Calculated properties

crystal, system, method, remark, result
Ta substituting for Al at the Σ5 (310)[001] symmetric tilt grain boundary in NiAl with the CsCl structure, "solute replacing Al at 1.9 Å from the GB plane, coverage of 1 atom per 0.78 nm²", r2SCAN, not checked against measurements, "bulk-to-segregation-site energy difference for the solute, substitutional in bulk NiAl as reference (negative = exothermic segregation) -0.52 eV"
Cl replacing Ni at the coincidence heterointerface of NiAl(110) and the Ta-terminated (0001) face of WC-prototype TaN, "A = 1.51 nm² per solute, coincidence lattice of 13:20 surface meshes, azimuthal rotation 16.1°, TaN strained by 1.5% and -0.6%", r2SCAN, "not checked against measurements; an idealized interface, with no sites tried inside the TaN", "segregation energy at the most stable site, relative to a substitutional site in bulk NiAl (negative = favorable segregation) -1.56 eV"
P_Al at the NiAl(110)//Ru(0001) CSL interface, "interfacial solute density of one atom per 0.93 nm², 8:15 surface cells in coincidence at 30°, ruthenium layer strained by -0.2% and -2.2%", r2SCAN, "not checked against measurements; an idealized interface, with no sites tried inside the Ru", "segregation energy at the most stable site, relative to a substitutional site in bulk NiAl (negative = favorable segregation) -0.67 eV"
Si substituting for Ni at the coincidence interface of NiAl(110) with bcc Ta(110), "substituted for Ni at a distance of 1.1 Å from the interface, solute areal density 1/(0.70 nm²), lattice-matched with 2:3 surface cells at a relative rotation of 0°, Ta lattice strained 0.1% and 0.1%", r2SCAN, "not checked against measurements; an idealized interface, with no sites tried inside the Ta; a lower, rearranged form isn't counted", "bulk-to-segregation-site energy difference for the solute, substitutional in bulk NiAl as reference (negative = exothermic segregation) -0.81 eV"
NiAl(110)/O-terminated α-quartz SiO2(0001) coincidence interface with Mn substituted on Al sites, "solute replacing the most compressed Al atom, one per 1.74 nm², 15:8 surface-cell coincidence, 30° rotation, strain on SiO2 2.9% and 0.8%", r2SCAN, "not checked against measurements; an idealized interface, with no sites tried inside the SiO2; the partner has distorted", "bulk-to-segregation-site energy difference for the solute, substitutional in bulk NiAl as reference (negative = exothermic segregation) 0.82 eV"
P on the Al site at the coincidence interface between NiAl(110) and Si-terminated 3C-SiC(111), "A = 1.16 nm² per solute, coincidence lattice of 10:14 surface meshes, azimuthal rotation 10.9°, SiC strained by 1.4% and -0.6%", PBEsol, "not checked against measurements; an idealized interface, with no sites tried inside the SiC", "segregation energy at the most stable site, relative to a substitutional site in bulk NiAl (negative = favorable segregation) -1.04 eV"
S substituting for Al at the metastable form of the coincidence interface of NiAl(110) with N-terminated wurtzite AlN(000-1), "A = 0.93 nm² per solute, coincidence lattice of 8:11 surface meshes, azimuthal rotation 12.4°, AlN strained by 3.7% and -2.7%", RPBE, "not checked against measurements; an idealized interface, with no sites tried inside the AlN; the clean interface may be only metastable", "segregation energy at the most stable site, relative to a substitutional site in bulk NiAl (negative = favorable segregation) -1.78 eV"